Computed values

Compound, Space group, Method, Incompressibility [GPa]
tetragonal Cu2ZnPbTe4, I-42m, DFT (PBEsol), 50
tetragonal IrPt2Zn, P4/mmm, HSE06 hybrid DFT, 256
tetragonal KTlH2F4, I422, DFT (PBEsol), 30
TiTaMoRu, P4mm, SevenNet-l3i5 (machine-learned potential), 231
triclinic Ag2Zn2AlGaS6, P1, PET-MAD-S 1.6 (machine-learned potential), 67
rhombohedral Ba2AgO2F, R-3m, HSE06 hybrid DFT, 48
rhombohedral LaNiZnGe, R3m, DFT (PBEsol), 88
Cs2RbNa3As2, R-3m, SevenNet-l3i5 (machine-learned potential), 12
orthorhombic Mn4Zn3GaSi4, Amm2, PET-OMat-S (machine-learned potential), 114
Ga3AlP2Sb2, R3m, DFT-LDA, 67
rhombohedral SrC6, R-3m, DFT (PBEsol), 149
YZn3Al4, P4/mmm, DFT (PBEsol), 84